Computed values

rock-salt LaS in Fm-3m | PW91 | density of states N(E) averaged over approximately EF ± 0.2 eV 0.577 states/eV per atom | Fermi-surface average of vF 6.991 10⁵ m/s | G_VRH 40.38 GPa | modulus of elasticity (Hill average) 103.8 GPa | C11 192.7 GPa | C12 24.45 GPa
HfTaNi₆ in No. 187 | MS2 | density of states N(E) averaged over approximately EF ± 0.2 eV 0.468 states/eV per atom
B27 iron monoboride, spin polarisation off | DFT (LDA) | density of states N(E) averaged over approximately EF ± 0.2 eV 1.375 states/eV per atom
Rb₅Ag₃ in No. 156 | DFT-PBE | density of states N(E) averaged over approximately EF ± 0.2 eV 0.551 states/eV per atom
chromium gallium carbide MAX phase in No. 194 | r2SCAN+rVV10 | density of states N(E) averaged over approximately EF ± 0.2 eV 0.701 states/eV per atom
TaNbC₂ in No. 187 | rSCAN | density of states N(E) averaged over approximately EF ± 0.2 eV 0.421 states/eV per atom
Ta₂CN in No. 187 | SCAN | density of states N(E) averaged over approximately EF ± 0.2 eV 0.468 states/eV per atom | Fermi-surface average of vF 4.234 10⁵ m/s
Pt₂Au in No. 164 | PW91 | density of states N(E) averaged over approximately EF ± 0.2 eV 1.205 states/eV per atom | Fermi-surface average of vF 3.972 10⁵ m/s
Li₂Ga in No. 194 | DFT (r2SCAN) | density of states N(E) averaged over approximately EF ± 0.2 eV 0.316 states/eV per atom
Al in Fm-3m, +2% uniaxial strain along [111], other dimensions held | DFT-PBE | density of states N(E) averaged over approximately EF ± 0.2 eV 0.402 states/eV per atom | Fermi-surface average of vF 15.25 10⁵ m/s | energy relative to the unstrained structure 1.841 meV/atom | stress along the uniaxial loading direction (positive for tension) 2.275 GPa
MoVP2I2 in P-6m2, at 1 GPa | DFT (r2SCAN) | density of states N(E) averaged over approximately EF ± 0.2 eV 0.435 states/eV per atom | DOS spin polarization near EF 96.46 % | largest local magnetic moment (spin contribution) 1.666 μB
SnSb (tin antimonide) in No. 123, +0.75% [110] uniaxial strain | DFT-PBE | density of states N(E) averaged over approximately EF ± 0.2 eV 0.569 states/eV per atom | energy relative to the unstrained structure 0.129 meV/atom | stress along the uniaxial loading direction (positive for tension) 0.148 GPa
Ti₄Ge₃C in No. 6 | DFT-PBEsol | density of states N(E) averaged over approximately EF ± 0.2 eV 0.531 states/eV per atom
Ag₃Sb in No. 221, at a pressure of 20 GPa | DFT-PBEsol | density of states N(E) averaged over approximately EF ± 0.2 eV 0.265 states/eV per atom
LaNiSi in No. 109, ε_biax = -3% in the (001) plane | DFT (r2SCAN) | density of states N(E) averaged over approximately EF ± 0.2 eV 0.692 states/eV per atom | energy relative to the unstrained structure 18.17 meV/atom | average in-plane normal stress (+ tensile, − compressive) -4.707 GPa
InAlNSb in No. 8, ε_biax = -1% in the (010) plane | DFT-PBEsol (remark: doubtful) | density of states N(E) averaged over approximately EF ± 0.2 eV 0.228 states/eV per atom | energy relative to the unstrained structure 1.072 meV/atom
antifluorite magnesium stannide in No. 225, at a pressure of 2 GPa | DFT-PBEsol | density of states N(E) averaged over approximately EF ± 0.2 eV 0.060 states/eV per atom
ThSi in P63/mmc, +3% uniaxial strain along [0001] | DFT-PBEsol | density of states N(E) averaged over approximately EF ± 0.2 eV 0.362 states/eV per atom | Fermi-surface average of vF 2.659 10⁵ m/s | energy relative to the unstrained structure 14.77 meV/atom | stress along the uniaxial loading direction (positive for tension) 4.796 GPa
Au₂Cl₃ in No. 167 | PBE+D3(BJ) | density of states N(E) averaged over approximately EF ± 0.2 eV 0.860 states/eV per atom
face-centered cubic iridium | SCAN | density of states N(E) averaged over approximately EF ± 0.2 eV 0.765 states/eV per atom | Fermi-surface average of vF 8.773 10⁵ m/s
Pd₅CoGeSi₂ in No. 38 | BLYP | density of states N(E) averaged over approximately EF ± 0.2 eV 0.452 states/eV per atom
β-NiMn | DFT (r2SCAN) | density of states N(E) averaged over approximately EF ± 0.2 eV 0.485 states/eV per atom | Fermi-surface average of vF 4.921 10⁵ m/s | DOS spin polarization near EF -36.86 % | largest local magnetic moment (spin contribution) 3.825 μB
TaSiCSn in No. 25, ε_biax = -2.4% in the (001) plane | DFT-PBEsol | density of states N(E) averaged over approximately EF ± 0.2 eV 0.454 states/eV per atom | Fermi-surface average of vF 4.526 10⁵ m/s | average in-plane normal stress (+ tensile, − compressive) -6.524 GPa
Ag₂Cu₃AuSn₂ in No. 6, ε_biax = +0.5% in the (001) plane | DFT-PBE | density of states N(E) averaged over approximately EF ± 0.2 eV 0.289 states/eV per atom | energy relative to the unstrained structure 0.411 meV/atom | average in-plane normal stress (+ tensile, − compressive) 0.727 GPa